DFT results

SiO2 (amorphous, dried, strained exposed Si, 1.4 free OH/nm²), MoO2Cl2 adsorbed on a full inhibitor layer of aniline (bound by aniline → C6H6N* + H*; 1.4 per nm²), less one molecule per cell,, 1.45 nm² cell, gas at 10 Pa / transition-state theory on HSE06-D3(BJ)//r2SCAN+rVV10 (remark: not checked against measurements; its electronic state is in doubt; one patch of a glass that a learned potential made; the slab has a lower form; with estimated vibrations) / log10 θ_mol,eq (fractional, non-reactive) at 400 °C -8.6
clean W(110), MoCl5 adsorbed on a full inhibitor layer of benzotriazole (bound by benzotriazole → C6H5N3*; 2.0 per nm²), 1.48 nm² cell, gas at 10 Pa / transition-state theory on optB88-vdW//r2SCAN+rVV10 (remark: not checked against measurements; with estimated vibrations) / log10 θ_mol,eq (fractional, non-reactive) at 400 °C -0.6